First-principles data

hexagonal La2O3, Zr incorporated on the La sublattice next to Al incorporated on the La sublattice (Zr(La)–Al(La)), q = -1, point group C1 by HSE06 at r²SCAN's lattice => mean separation of the defect's aluminum atom from 4 neighbouring oxygen atoms 1.790 Å
amorphous Ga2O3, O atom (bonded to 3 Ga; 3.19 Å from the defect) at an O vacancy (charge 0; the missing O was bonded to 3 Ga; nearest metals Ga at 2.1 Å, Ga at 2.1 Å, Ga at 2.3 Å, Ga at 3.0 Å and Ga at 3.2 Å) by r2SCAN (remark: such values missed their lab check; a learned potential made the glass) => C_Q (e²qQ/h) of ¹⁷O 5.51 MHz, quadrupolar asymmetry parameter η_Q 0.43
zinc-blende CdTe (F-43m), interstitial Mo, in the growth that favours it most, with chemical potentials relative to the elements of 0 eV for Mo by r²SCAN+rVV10 with HSE06 band edges (remark: a lower state may be missing; an unsure finite-size correction; not checked against measurements) => formation energy at the VBM for charge state +3 1.74 eV
clean (0001) surface of titanium, surface Ti atom (bonded to H and 9 Ti, and to C of the adsorbate; 0.1 Å above the adsorbate-free surface's top heavy atom) beside reacted SiMe3(NMe2) (split into C5H14NSi (on Ti) and H (on Ti)), adsorbed at an areal density of 0.84/nm² by r²SCAN+rVV10 (remark: other products may be lower) => r(Ti-H) 1.96 Å, shortest Ti–Ti bond length 2.78 Å, longest Ti–Ti bond 2.98 Å, titanium–carbon bond distance to the adsorbate 2.44 Å
uncovered (110) surface of SnO2 with the rutile structure, ordered monolayer of the alcohol C18H38O (R-OH → RO* + H*, R = octadecyl, H* on a surface anion), 4.66 × 10¹⁴ molecules/cm², 2 per cell by rev-vdW-DF2 (remark: this kind of calculation missed its lab check; sensitive to the slab's thickness; such tilts were far too large; protons moved, so the layer isn't quite the equation's product) => average tail tilt angle from the surface normal 36.5 °
substitutional B on a threefold-coordinated Si site with three Si neighbors near the Al2O3/Si(001) interface, 0.9 Å below the upper Al2O3/Si(001) interface (interface 1), in the Si by r2SCAN (remark: one site in one model; shallow levels aren't counted) => stable charge state q for E_F = E_V (Si) 0.00 e, equilibrium charge state at E_F = E_C in Si -1 e
amorphous In-Ga-Zn oxide (In:Ga:Zn = 5:1:3), Zn atom (with a share of the trapped electrons; neighbours O at 1.95, 1.99 and 2.05 Å; nearest metal In at 2.54 Å; 4.71 Å from the defect) at interstitial H (charge -1; as a hydroxyl; nearest metals Zn at 2.3 Å, In at 2.6 Å, Ga at 2.8 Å, In at 2.9 Å and Zn at 3.0 Å) by HSE06 ΔSCF on r²SCAN geometries (remark: not checked against measurements; a learned potential made the glass; it may ionize in a larger cell; metals trap two of the electrons, and in HSE06 such forms are almost never as stable as charge +1; without the cell's charged background, about 0.2 eV higher per unit of positive charge) => Zn 2p core-level binding energy shift relative to the Zn average in the defect-free film -0.12 eV
amorphous Ga-Zn-O with Ga:Zn = 5:1, O atom (neighbours Ga at 1.80 Å (which has 4 O), Ga at 1.83 Å (5 O), Zn at 2.07 Å (4 O)), pristine, quenched model 4, 1 eV broadening, energies calibrated against the measured ZnO peak by LAK with a full core hole on r²SCAN geometries (remark: not checked against measurements; a learned potential made the glass) => O K-edge absorption cross section at the 1st of 3 peaks 0.98 Mb, O K-edge XANES peak height (absolute cross section, 2nd of 3 peaks) 0.77 Mb, absolute height of the 3rd of 3 oxygen K-edge absorption peaks 0.42 Mb